{"formula": "an isolated pair of neutral N and Ar atoms", "case": "lowest electronic state found, relative to the separate atoms", "xc": "scalar-relativistic MP2", "remark": "not checked against measurements", "interaction energy (1.4 Å apart) [eV]": 5.542, "interaction energy (1.5 Å apart) [eV]": 4.477, "interaction energy (1.6 Å apart) [eV]": 3.864, "interaction energy (1.8 Å apart) [eV]": 3.243, "interaction energy (2 Å apart) [eV]": 1.735, "interaction energy (2.2 Å apart) [eV]": 0.879}
{"formula": "amorphous HfO2 film surface with an areal OH density of 6.7/nm²", "case": "reaction OH* + Hhfac → hfac* + H2O (Hhfac = hexafluoroacetylacetone (enol)), lateral cell area: 1.19 nm²", "xc": "rev-vdW-DF2//r²SCAN+rVV10", "remark": "r2SCAN+rVV10 missed its lab check on barriers; one patch of a glass that a learned potential made", "transition-state energy (relative to the separated reactants) [eV]": -1.15, "largest barrier from a minimum on the path itself [eV]": 0.11}
{"formula": "low-density non-crystalline InGaZnO4 (mass density 4.75 g/cm³)", "case": "O atom (bonded to 1 In and 3 Zn; 3.71 Å from the defect) at interstitial H (charge +1; as a hydroxyl; nearest metals In at 2.6 Å, In at 2.6 Å, Zn at 2.8 Å, In at 2.8 Å and Zn at 3.0 Å)", "xc": "HSE06 on r²SCAN geometries", "remark": "such values missed their lab check; a learned potential made the glass", "quadrupole coupling C_Q of ¹⁷O [MHz]": 3.00}
{"formula": "the aqueous cleavage of the Si-O bond of Si(OSiH3)3-OSiH3 (a cluster model of SiO2) by H3PO4", "case": "3 further explicit waters, etchant at 1 mol/L, associative path", "xc": "r²SCAN-D4/SMD//B3LYP-D4", "remark": "this method missed its lab check; the change with temperature is unreliable", "log10 of the Eyring rate per bond in s⁻¹ (80 °C, 1 mol/L of etchant)": -0.4, "log10 of the Eyring rate per bond in s⁻¹ (160 °C, 1 mol/L of etchant)": -0.2}
{"formula": "gas-phase reaction Ti(NH2)(NMe2)3 → Ti(NMe2)3 + NH2", "xc": "a collision-limit estimate on r²SCAN-D4//PBE0-D3(BJ)", "remark": "not checked against measurements", "log10 of an upper bound on the high-pressure rate constant in s⁻¹ (200 °C)": -23.6, "log10 of an upper bound on the high-pressure rate constant in s⁻¹ (300 °C)": -16.5, "log10 of an upper bound on the high-pressure rate constant in s⁻¹ (400 °C)": -11.5}
{"formula": "an isolated pair of neutral Ca and Fe atoms", "case": "lowest electronic state found", "xc": "scalar-relativistic r²SCAN", "highest occupied orbital energy (0.5 Å apart) [eV]": -3.18, "highest occupied orbital energy (0.6 Å apart) [eV]": -3.96, "highest occupied orbital energy (0.7 Å apart) [eV]": -3.89, "highest occupied orbital energy (0.8 Å apart) [eV]": -4.51, "highest occupied orbital energy (0.9 Å apart) [eV]": -6.15, "highest occupied orbital energy (1 Å apart) [eV]": -5.31}
{"formula": "gas-phase ion-pair formation e⁻ + P(tBu)Cl2 → P(tBu)Cl⁺ + Cl⁻ + e⁻", "xc": "B2GP-PLYP-D3(BJ)//ωB97X-D3(BJ)", "remark": "not checked against measurements", "thermochemical threshold energy at 0 K [eV]": 7.71}
{"formula": "electron-impact ion-pair formation from gas-phase AsFCl giving AsCl⁺ and F⁻", "xc": "CCSD(T)//ωB97X-D3(BJ)", "remark": "not checked against measurements", "thermochemical threshold energy at 0 K [eV]": 9.94}